## NbMnRuRh (F-43m)
r2SCAN meta-GGA results
V/N: 14.9 A^3/atom

## intermetallic YMgZnGa (F-43m)
r2SCAN meta-GGA results
calculated band gap: 0.00 eV

## intermetallic Sc₄HfAl₅ (P4/mmm)
r2SCAN meta-GGA results
unscreened intraband plasma energy: 3.86 eV
minimum Drude plasma frequency over polarization directions: 3.06 eV
lowest volume plasmon energy Ep: 15.07 eV
plasmonic FOM (−Re ε/Im ε) at 633 nm: 0.05
solar-weighted absorptance of an optically thick sample: 44 %
visible transmittance T_vis at a film thickness of 10 nm: 28 %

## intermetallic Y₃Cu₂Al₉ (Immm)
r2SCAN meta-GGA results
Y 4d contribution to N(EF) in states per eV per Y atom: 0.56
Cu 3d contribution to N(EF) in states per eV per Cu atom: 0.077
Al 3p contribution to N(EF) in states per eV per Al atom: 0.14